HSE06 on r2SCAN+rVV10 geometries predicts that rock-salt GaN co-doped with 2.08 at.% Li and 4.17 at.% Hf (cation basis) (σ = 0, single SQS configuration, Ga45Hf2LiN48) (remark: this method missed its lab check) has a calculated band gap (counting any defect levels) of 1.86 eV.

HSE06 on r2SCAN+rVV10 geometries gives (Zn, Hf) co-doped layered hexagonal AlN with 16.7% Zn and 16.7% Hf on the cation sites, layers held flat (on a wurtzite-phase (0001) template at +3% epitaxial strain, single quasirandom Al32Zn8Hf8N48 supercell) (remark: this method missed its lab check) a calculated band gap (counting any defect levels) of 1.94 eV.

DD-PBE0 on r2SCAN+rVV10 geometries gives Sr4Ti3O10 in the Ruddlesden-Popper structure with 4 substitutional Ba on the Sr sublattice per 2-formula-unit cell (minimum-energy configuration among those tried, full stress relaxation, space group 42 (Fmm2)) (remark: not checked against measurements) a calculated band gap of 3.45 eV.

DFT-HSE06 gives lithium-doped HfO2 in the polar Pca2_1 phase, Li on 6.25% of cation sites with compensating V_O on 4.69% of O sites (σ = 0, single SQS configuration, Hf30Li2O61) (remark: not checked against measurements) a calculated band gap (counting any defect levels) of 5.71 eV.

DFT-PBEsol gives wurtzite ZnO with Co on 8.33% of the cation sites (stress-free, one quasi-random Zn44Co4O48 cell) (remark: the same calculation in HSE06 missed its lab check; a structure has almost no gap, so the k-mesh may be too coarse) a calculated band gap (counting any defect levels) of 0.00 eV.

DFT-PBEsol predicts that polar Pca2₁ Hf0.5Zr0.5O2 with cation-site fractions of 6.25% Sr and 12.5% Ta (σ = 0, single SQS configuration, Hf13Zr13Ta4Sr2O64) (remark: not checked against measurements) has a calculated band gap (counting any defect levels) of 3.55 eV.

DD-PBE0 on r2SCAN+rVV10 geometries gives perovskite BaTiO3 with 1 In for Ti and 1 interstitial H in 8 formula units (lowest arrangement found, stress-free, space group P1) (remark: not checked against measurements) a calculated band gap of 4.06 eV.

DFT (LDA) gives rutile TiO2 with 4 interstitial H and 1 Ti vacancy in 16 formula units (lowest arrangement found, stress-free, space group P1) (remark: not checked against measurements; the rutile cell can't hold a distortion that may lower it) a calculated band gap of 1.91 eV.

HSE06 on r2SCAN+rVV10 geometries predicts that antipolar orthorhombic Pbca Hf0.5Zr0.5O2 with cation fractions of 12.5% aluminum and 6.25% tungsten (σ = 0, single SQS configuration, Hf13Zr13Al4W2O64) (remark: not checked against measurements) has a calculated band gap (counting any defect levels) of 3.71 eV.

r2SCAN+rVV10 predicts that a parallel bilayer of GaSe-type AlSe on GaSe in AbbA CaaC stacking (stacking order: bottom → top, anions: uppercase, in-plane lattices: strained to match) (remark: not checked against measurements) has a calculated band gap of 1.90 eV.

DFT-r2SCAN gives antipolar orthorhombic (Pbca) Hf0.5Zr0.5O2 with Y on 3.12% of the cation sites and H on 1.56% of the anion sites (stress-free, one quasi-random Zr16Hf15YO63H cell) (remark: not checked against measurements) a calculated band gap (counting any defect levels) of 4.47 eV.

DFT-r2SCAN predicts that ZrO2 + 6.25 at.% Ga (cation basis), orthorhombic Pbca, antipolar, with 1.56% of O sites empty to balance the dopant charge (coherent with the (001) plane of the polar phase at +1% biaxial strain, in its own most stable orientation, one SQS supercell (Zr30Ga2O63)) (remark: not checked against measurements) has a calculated band gap (counting any defect levels) of 4.09 eV.

DD-PBE0 on r2SCAN+rVV10 geometries predicts that perovskite LaLuO3 ((110) film at +2% biaxial strain, space group Pnma) (remark: not checked against measurements; 4f levels left out) has a calculated band gap of 7.01 eV.

r2SCAN+rVV10 gives zb-GaN:Sr,Ge with Sr on 25% and Ge on 25% of cation sites (σ = 0, single SQS configuration, Ga24Sr12Ge12N48) (remark: the same calculation in HSE06 missed its lab check) a calculated band gap (counting any defect levels) of 0.36 eV.

HSE06 on r2SCAN+rVV10 geometries predicts that rock-salt ZnO with 2.08% Sn substitution and 2.08% compensating cation vacancies (both per cation site) (σ = 0, single SQS configuration, Zn46SnO48) (remark: this method missed its lab check) has a calculated band gap (counting any defect levels) of 2.71 eV.

HSE06 on r2SCAN+rVV10 geometries predicts that rock-salt GaN co-doped with 25 at.% Zn and 25 at.% Sn (cation basis) (σ = 0, single SQS configuration, Ga24Zn12Sn12N48) (remark: this method missed its lab check) has a calculated band gap (counting any defect levels) of 1.98 eV.

HSE06 on r2SCAN+rVV10 geometries predicts that rock salt AlN with Li on 8.33% of the cation sites and Ti on 16.7% of the cation sites (stress-free, one quasi-random Al36Ti8Li4N48 cell) (remark: this method missed its lab check) has a calculated band gap (counting any defect levels) of 1.97 eV.

HSE06 on r2SCAN+rVV10 geometries gives a SnSSe (S-Sn-Se from the bottom) on SnS2 bilayer with both layers on AbC sites (stacking order: bottom → top, anions: uppercase, in-plane lattices: strained to match) (remark: not checked against measurements) a calculated band gap of 1.64 eV.

DFT-HSE06 predicts that m-phase HfO2 (P21/c) containing strontium at 6.25% and niobium at 12.5% of all cations (σ = 0, single SQS configuration, Hf26Nb4Sr2O64) (remark: not checked against measurements) has a calculated band gap (counting any defect levels) of 4.58 eV.

DFT-PBEsol gives a (110) superlattice of perovskite BaTiO3 and BaSnO3 (1 and 1 cation planes in turn, stress-free, space group P4mm) (remark: not checked against measurements) a calculated band gap of 2.58 eV.

HSE06 on r2SCAN+rVV10 geometries gives wurtzite AlN:C,O (2.08% C and 2.08% O on an anion-site basis) (Al48CN46O cell at its equilibrium lattice parameters) (remark: this method missed its lab check) a calculated band gap (counting any defect levels) of 5.06 eV.

DFT-r2SCAN predicts that m-phase HfO2 (P21/c) containing magnesium at 6.25% and molybdenum at 6.25% of all cations (σ = 0, single SQS configuration, Hf28Mg2Mo2O64) (remark: not checked against measurements) has a calculated band gap (counting any defect levels) of 2.04 eV.

HSE06 on r2SCAN+rVV10 geometries predicts that single-layer SnS-type Sn2SSe with upper Sn/S and lower Sn/Se atoms (optimized from a polar starting geometry) (remark: not checked against measurements) has a calculated band gap of 1.81 eV.

HSE06 on r2SCAN+rVV10 geometries predicts that a SnSSe (Se-Sn-S from the bottom) on PtSe2 bilayer with both layers on AbC sites (stacking order: bottom → top, anions: uppercase, in-plane lattices: strained to match) (remark: not checked against measurements) has a calculated band gap of 1.14 eV.